We ran DFT-PBEsol on the neutral Cd vacancy (site 6 of 6) in Cd6SSeTe4 (P3m1, no. 156) (36 atoms per supercell) (remark: doubtful: the moment doesn't fit the electron count, so bands are partly filled on this k-mesh) and found that its net spin moment of the cell is 0.860 μB and its largest spin moment on one atom is 0.099 μB.

We ran HLE17 on a Tl-on-In substitution (TlIn) in In$_2$MnTeO$_8$ (Cmmm) (dopant: Tl, 25%) and found that its net spin moment of the cell is 6.007 μB and its largest spin moment on one atom is 3.145 μB.